{"formula": "hydroxylated bixbyite-phase In2O3(111) with 3.4 × 10¹⁴ bridging OH per cm²", "case": "band of the symmetric Hf-Cl stretch of Cl bonded to Hf (mixed with the antisymmetric In-O stretch of OH bonded to three In; one mode per cell) at the reacting site after the step O-H* + HfCl4 → O-HfCl3* + HCl, slab model with a cell area of 1.8 nm²", "xc": "r2SCAN+rVV10", "remark": "the product may have lower forms; less sure, as it couples to atoms that were held", "relative contribution of the named vibration to the band [%]": 68}
{"formula": "bare Ir(111) surface", "case": "band of the skeletal bend at Si bonded to three F and Ir (mixed with the Ir-Si stretch of Si bonded to three F and Ir; the higher in wavenumber of 2 such; one mode per cell) at the reacting site before the step F* + SiF3* → SiF4 (earlier: SiF4 dissociates at its bond to F), slab model with a cell area of 1.0 nm²", "xc": "r2SCAN+rVV10", "relative contribution of the named vibration to the band [%]": 67}
{"formula": "α-cristobalite SiO2(101) with 4.9 single silanols per nm²", "case": "band of the rock of CH3 bonded to C (the 2nd highest in wavenumber of 5 such; 2 modes per cell) at the reacting site after the step O-HfCl3* + tBuOH → O-HfCl2(OtBu)* + HCl (earlier: HfCl4 binds at O-H and loses Cl as HCl), 1.6 nm² cell", "xc": "r2SCAN+rVV10", "remark": "the product may have lower forms", "relative contribution of the named vibration to the band [%]": 70}
{"formula": "hydroxylated monoclinic HfO2(-111) with terminal and bridging OH densities of 2.3 and 2.3 nm⁻² respectively", "case": "band of the Hf-O stretch of OH bonded to two Hf (one mode per cell) at the reacting site after the step O-MoF5* + H2O → O-MoF4(OH)* + HF (earlier: MoF6 binds at O-H and loses F as HF), slab model with a cell area of 1.3 nm²", "xc": "r2SCAN+rVV10", "remark": "other bonds also changed, which the equation doesn't show; the product may have lower forms; less sure, as it couples to atoms that were held", "relative contribution of the named vibration to the band [%]": 70}
{"formula": "β-Si3N4(0001) with NH2 and NH coverages of 6.0 and 6.0 nm⁻²", "case": "band of the rock of NH2 bonded to Si (the 3rd highest in wavenumber of 3 such; one mode per cell) at the reacting site after the step N-HfCl(NH2)2* + NH3 → N-Hf(NH2)3* + HCl (earlier: HfCl4 binds at N-H and loses Cl as HCl, then NH3 replaces the grafted group's Cl with NH2, releasing HCl (twice)), slab model with a cell area of 1.5 nm²", "xc": "r2SCAN+rVV10", "remark": "the product may have lower forms; less sure, as it couples to atoms that were held", "relative contribution of the named vibration to the band [%]": 71}
{"formula": "Ru(0001), with a quarter layer of O in hcp hollows (2×2)", "case": "band of the antisymmetric deformation of CH3 bonded to Si (mixed with the antisymmetric deformation of CH3 bonded to N; umbrella of CH3 bonded to N; 7 modes per cell) at the reacting site after the step SiMe3(NMe2) → SiMe3* + NMe2*, 1.0 nm² cell", "xc": "r2SCAN+rVV10", "remark": "the product may have lower forms", "relative contribution of the named vibration to the band [%]": 79}
{"formula": "bare W(110)", "case": "band of the up-and-down vibration of H bonded to three W (mixed with the in-plane vibration of H bonded to three W; one mode per cell) at the reacting site after the step EtSH → SEt* + H* (EtSH dissociates at a bond to H), 1.1 nm² cell", "xc": "r2SCAN+rVV10", "remark": "the product may have lower forms", "relative contribution of the named vibration to the band [%]": 63}
{"formula": "hydroxylated monoclinic ZrO2(001), with 7.5 bridging OH per nm²", "case": "band of the antisymmetric Zr-O stretch of OH bonded to two Zr (2 modes per cell) at the reacting site after the step O-H* + MoO2Cl2 → O-MoO2Cl* + HCl, 1.1 nm² cell", "xc": "r2SCAN+rVV10", "remark": "the product may have lower forms; less sure, as it couples to atoms that were held", "relative contribution of the named vibration to the band [%]": 41}